DFT results

| Formula | Space group | System | Theory | First structural phase transition temperature (change in average-structure symmetry, MD with a DFT-corrected MLIP) [K] |
|---|---|---|---|---|
| Pd3MnO8 | P2/m, no. 10 | temperature: 1200 | PET-OMat corrected by r²SCAN, by heating in classical dynamics | 938 |
| MoVF6 | C2/m, no. 12 | - | PET-OMat corrected by r²SCAN, by heating in classical dynamics | 75 |